DFT results

Calculations on the N–Li complex (N(O)–Li(Ga)) in monoclinic Ga2O3 (charge +3, at a 4-fold site of Ga and a 3-fold site of O, C1 symmetry) with HSE06 at r²SCAN's lattice yield an average distance between the defect N atom and 2 neighboring O atoms of 1.235 angstrom and a smallest bond length r(Li–O) at the defect centre of 1.715 angstrom.